Simulation summary

crystal	space group	case	functional	remark	result
La<sub>2</sub>PtO<sub>4</sub>	#139	gap: HSE06	an index that was given by hand	with an index that was given by hand	mask-induced best-focus difference between two pitches 14.9 nm; thickness for OD 3 at 193 nm 177 nm; photomask dense-line image contrast 100 %; Re(ñ) of the film at 193 nm 2.20; film extinction coefficient at 193 nm 0.59
Cu2HgSnTe2Se2	No. 5	gap: HSE06	Meep, on r2SCAN+rVV10	-	mask-induced best-focus difference between two pitches 6.0 nm; photomask dense-line image contrast 95.5 %